DFT results

Ce₃Y₂PuS₆ (space group C2/m, no. 12) by r²SCAN -> mean atomic volume 22.9 Å³ per atom
Ba₃Pt₇Ag₂ (space group R-3m, no. 166) by r²SCAN -> mean atomic volume 20.8 Å³ per atom